DFT results

compound & system & theory & remark & result \\
\hline
single Cs adatom on a free-standing pristine 1T-HfS$_{2}$ monolayer & - & HSE06+rVV10 on r2SCAN+rVV10 geometries & the same calculation in r2SCAN+rVV10 missed its lab check; may not be converged & saddle-point energy for passing through, measured from the free-atom limit 5.77 eV \\
gaseous SeH(tBu)⁺ & doublet, cation of: (tert-butyl)hydridoselenium & ωB97X-D3(BJ) & - & ZPVE 3.523 eV \\
HfF$_{4}$ on non-crystalline SiO$_{2}$ with 2.1 O–SiMe3 and 2.1 OH per nm² & associative (non-dissociative) adsorption at 0.69 nm⁻² & ωB97M-V//r2SCAN+rVV10 & not checked against measurements; distant slab atoms move, so it may depend on the cell's size; one small patch, and a learned potential made the glass; the surface is metastable, as it has a lower form & electronic adsorption energy ΔE$_{ads}$, exothermic negative -1.47 eV \\
beta-Si$_{3}$N$_{4}$ & Ta interstitial ($\mathrm{Ta_{i}}$), charge -2, spin 1/2, about C1 symmetry, nucleus: Si with 4 N at 1.71 to 1.75 Å, 3.46 Å from the atom with the most spin, mean of 2 alike & r2SCAN on HSE06 geometries & a lower, rearranged state exists; the isotropic part lacks core polarization & isotropic hyperfine interaction with the ²⁹Si nucleus -10.5 MHz; anisotropic ²⁹Si hyperfine constant b (A∥ = a + 2b) -0.46 MHz \\
perovskite SrTiO3 & (111) film at +0.5% biaxial strain, space group Cc & r2SCAN+rVV10 & not checked against measurements; its symmetry isn't settled & mean distance between strontium and its coordinating neighbours 2.748 Å; min. Sr bond length 2.633 Å; effective CN of Sr atoms 11.6; maximum atomic displacement of Sr relative to its ideal position 0.06 Å; mean distance between titanium and its coordinating neighbours 1.950 Å; min. Ti bond length 1.907 Å \\
amorphous InGaZnO4 (cooled at 270 K/ps) & O atom (bonded to 2 In, 1 Ga and 1 Zn; 3.44 Å from the defect) at interstitial H (charge -1; as a hydroxyl; nearest metals Ga at 2.4 Å, In at 2.6 Å, In at 2.6 Å, Zn at 3.0 Å and Ga at 3.2 Å) & HSE06 on r2SCAN geometries & such values missed their lab check; a learned potential made the glass; it may ionize in a larger cell; metals trap two of the electrons, and in HSE06 such forms are almost never as stable as charge +1; includes a lasting rearrangement of the glass & ¹⁷O quadrupolar coupling constant C_Q 3.20 MHz \\
Ga-Zn-O in the amorphous phase (Ga:Zn at. ratio 2:1) & Ga atom (bonded to 5 O at 1.86 to 1.97 Å), pristine structure from quench run 2 & r2SCAN with semicore states & such values missed their lab check; a learned potential made the glass & ⁷¹Ga QCC (C_Q) 16.4 MHz \\
gaseous GeCl(OMe)⁺ & doublet, cation of: chloro(methoxo)germanium & ωB97X-D3(BJ) & - & stockholder (Hirshfeld) charge on Ge 0.79 e; stockholder (Hirshfeld) charge on Cl 0.09 e; net Hirshfeld charge on the methoxide ligand 0.12 e; Ge Hirshfeld spin population 0.52; Cl Hirshfeld spin population 0.20; Hirshfeld α − β electron population of the CH3O fragment 0.28 \\
single gas-phase pair of neutral Tc and Ir atoms & state: lowest found, ratio: interaction energy / unscreened nuclear repulsion energy & scalar-relativistic r2SCAN & not checked against measurements; r2SCAN's free Tc atom has a configuration that isn't the lowest in CCSD(T); lacks spin-orbit coupling, which matters here & screening function at an interatomic distance of 1.1 Å 0.00327; screening function at an interatomic distance of 1.2 Å 0.00213; screening function at an interatomic distance of 1.3 Å 0.00134; screening function at an interatomic distance of 1.4 Å 0.000804; screening function at an interatomic distance of 1.5 Å 0.000445; screening function at an interatomic distance of 1.6 Å 0.000208 \\
amorphous oxide with a metal composition of In:Ga:Zn = 1:1:4 & Zn atom (neighbours O at 1.93, 1.95 and 1.99 Å; nearest metal Zn at 2.89 Å; 1.93 Å from the defect) at an O vacancy (charge +1; the missing O was bonded to 4 Zn; nearest metals Zn at 1.8 Å, Zn at 1.9 Å, Zn at 2.0 Å, Zn at 2.3 Å and Ga at 3.5 Å) & DFT (r2SCAN) & a learned potential made the glass; this form is never the stable one in HSE06 & s contribution to the local spin moment in the PAW sphere 0.020 electrons; p-projected spin density integrated over the atomic PAW sphere 0.034 electrons; d-orbital spin population in the atom's PAW sphere 0.010 electrons \\
gaseous Ru(C2H4)⁺ & quartet, cation of: (ethylene)ruthenium & ωB97X-D3(BJ) & - & r(Ru-C) (center to ligand) 2.186 Å \\
*C$_{2}$H$_{5}$ → *CH$_{3}$CH + *H on Mo$_{5}$Si$_{3}$(110) (Si-terminated) & - & rev-vdW-DF2 & this method missed its lab check; the barrier may be too low, as DFT didn't follow the whole path & activation barrier relative to the adsorbed reactant 0.78 eV \\